Computed values

| Compound | Space group | System | Functional | Remark | Result |
|---|---|---|---|---|---|
| Ca₂Pd₃Sb (101̄0) | P6₃/mmc | 14.5 Å film | HSE12s | - | E_vac − EF 2.80 eV |
| ordered Mo₀.₅W₀.₅O₃ | P1 | - | DFT-PBEsol | doubtful | harmonic mean of the directional hole effective masses 1.791 m0 |
| Mg₃Ir₂PdIn₃ (101̄0) | P6̄2m | 6.6 Å film | DFT-PBEsol | - | E_vac − EF 4.21 eV |
| K₂TlPO₄ (100) | Imm2 | 8.5 Å film | DFT (LDA) | - | theoretical bandgap energy 1.92 eV |
| ordered CoSe₁.₂₅S₀.₇₅ | R3 | - | SevenNet-0 (machine-learned potential) | - | K0 109 GPa |
| CaBi₂O₆ | P3̄1m | - | DFT-r2SCAN | - | volume per atom 14.7 Å³/atom |
| VPt₆Pd | P4/mmm | neutral vacant Pt site (Va_Pt) (next to 2 Pd, 8 Pt and 2 V), 32-atom cell, from the pure elements | DFT-PBEsol | - | E_form 1.64 eV |
| Mg2Zn5CdSe8 | P-42m | middle pair | DFT-r2SCAN | - | theoretical largest gap near EF 2.031 eV; theoretical gap between the highest occupied and lowest unoccupied levels 2.031 eV |